DFT results

| formula | symmetry | case | method | remark | ⁷⁵As isotropic hfcc [MHz] | ⁷⁵As anisotropic HFCC (A∥ − A_iso)/2 [MHz] |
|---|---|---|---|---|---|---|
| cubic gallium arsenide | - | complex of a missing gallium atom and substitutional nitrogen on the arsenic site, charge -2, spin 1/2, about C1 symmetry, nucleus: As with 3 Ga at 2.44 to 2.47 Å, with the most spin | r2SCAN on HSE06 geometries | the isotropic part lacks core polarization; in a test radical the isotropic part was over 25% off the all-electron value | 387 | 94.8 |
| wurtzite gallium nitride | - | complex of a missing gallium atom and substitutional arsenic on the nitrogen site, charge -2, spin 1/2, about Cs symmetry, nucleus: As with 3 Ga at 2.36 to 2.37 Å, part of the defect and with the most spin | DD-PBE0 on HSE06 geometries | the isotropic part lacks core polarization | 1913 | 102 |
| diamond (carbon) | - | arsenic-vacancy complex, charge 0, spin 1/2, about C2h symmetry, nucleus: As with 6 C at 1.99 to 2.02 Å, part of the defect, 2.01 Å from the atom with the most spin | DFT-HSE06 | the isotropic part lacks core polarization; in a test radical the isotropic part was over 25% off the all-electron value | -231 | 12.4 |
| wurtzite zinc oxide | - | substitutional arsenic on the oxygen site, charge 0, spin 1/2, about Cs symmetry, nucleus: As with 4 Zn at 2.33 to 2.35 Å, part of the defect and with the most spin | DFT-HSE06 | the isotropic part lacks core polarization; in a test radical the isotropic part was over 25% off the all-electron value | -70.1 | 209 |
| α-quartz silica | - | substitutional arsenic on the silicon site, charge 0, spin 1/2, about C2 symmetry, nucleus: As with 4 O at 1.74 to 1.82 Å, part of the defect and with the most spin | DFT-HSE06 | this charge is never the stable one; the isotropic part lacks core polarization; in a test radical the isotropic part was over 25% off the all-electron value | 4088 | 86.7 |
| alpha-Al2O3 | R-3c | As on Al's site, charge -3, spin 1/2, about C1 symmetry, nucleus: As with 2 O at 1.99 to 2.01 Å, part of the defect and with the most spin | DFT-HSE06 | this charge is never the stable one; the isotropic part lacks core polarization; in a test radical the isotropic part was over 25% off the all-electron value | -122 | 245 |
| beta-Si3N4 | P63/m | As on N's site, charge -3, spin 1/2, on the N site with 3 Si at a mean 1.74 Å, about C1 symmetry, nucleus: As with 2 Si at 2.28 to 2.33 Å, part of the defect and with the most spin | r2SCAN on HSE06 geometries | this charge is never the stable one; the isotropic part lacks core polarization; in a test radical the isotropic part was over 25% off the all-electron value | -45.4 | 100 |
| wurtzite aluminum nitride | P63mc | substitutional arsenic on the aluminum site, charge -1, spin 1/2, about Cs symmetry, nucleus: As with 2 N at 1.95 Å, part of the defect and with the most spin | PBEsol on HSE06 geometries | this charge is never the stable one; the isotropic part lacks core polarization; in a test radical the isotropic part was over 25% off the all-electron value | 122 | 180 |
| 4H-silicon carbide | - | complex of a missing carbon atom and substitutional arsenic on the silicon site, 4H polytype, charge 0, spin 1/2, on the hexagonal site of Si and the quasi-cubic site of C, about Cs symmetry, nucleus: As with 3 C at 1.97 to 2.01 Å, part of the defect, 3.07 Å from the atom with the most spin | DFT-HSE06 | the isotropic part lacks core polarization; in a test radical the isotropic part was over 25% off the all-electron value | 23.9 | -7.58 |